First-principles data

## AlInSb2 in P-4m2
DFT (PBEsol) results
volume per atom: 31.8 Å³ per atom

## D022 TiAl3
DFT (PBEsol) results
volume per atom: 15.6 Å³ per atom